1. monoclinic Ga5Al3Sb7As (Pm): TPSS (remark: doubtful: it includes the strain energy of another functional's geometry) excess enthalpy over a mechanical mixture of Amm2 Ga5Al3Sb8 and Amm2 Ga5Al3As8 18.25 meV per atom